Computed values

Crystal & Symmetry & Case & Theory & Remark & Result \\
\hline
amorphous phase of InGaZnO4 (270 K/ps quench) & - & Ga atom (neighbours O at 1.82, 1.82, 1.84 and 1.92 Å; nearest metal In at 3.01 Å; 5.07 Å from the defect) at an O vacancy holding one H (charge 0; as H on metal; the missing O was bonded to 2 In and 2 Zn; nearest metals Zn at 1.9 Å, In at 2.0 Å, In at 2.5 Å, Zn at 2.8 Å and In at 3.5 Å) & DFT (r2SCAN) & not checked against measurements; a learned potential made the glass; this method's Ga and In couplings were 30 to 70% too small in two measured radicals; the isotropic part lacks core polarization; this form is never the stable one in HSE06 & ⁶⁹Ga isotropic hyperfine coupling constant 28.5 MHz; ⁶⁹Ga principal hyperfine coupling (smallest in magnitude) 26.8 MHz; principal ⁶⁹Ga hyperfine coupling constant of intermediate magnitude 27.4 MHz; principal ⁶⁹Ga hyperfine coupling constant of largest magnitude 31.2 MHz \\
low-cristobalite SiO2(101) (single-silanol coverage: 4.9 nm⁻²) & - & band of the wag of NH2 bonded to Mo (mixed with the Mo-N stretch of NH2 bonded to Mo; one mode per cell) at the reacting site after the step O-MoCl4* + NH3 → O-MoCl3(NH2)* + HCl (earlier: MoCl5 binds at O-H and loses Cl as HCl), cell area 1.6 nm² & DFT-PBEsol & not checked against measurements; the product may have lower forms; less sure, as it couples to atoms that were held & I_IR per cell (E ⊥ surface) 19 km/mol \\
the reaction BHOC(CH3)(CHC(CH3)(O))* → acac* + BH* on Cu(111) & - & acac: acetylacetonate & r2SCAN+rVV10//rev-vdW-DF2 & not checked against measurements & ΔE_rxn (species adsorbed separately) 0.65 eV \\
monoclinic hafnium dioxide & P21/c, no. 14 & interstitial Ru atom (Ru_i), N↑ − N↓ equivalent to 0 μB at q = 0 and 1 μB at q = -1, higher-lying local minimum at q = -1 & hybrid DFT (HSE06) & one charge is never the lowest (negative U) & configuration-coordinate difference ΔQ between the q = 0 and q = -1 equilibrium geometries 2.08 amu^½ Å; ΔR_max between charge states 0 and -1 0.10 Å \\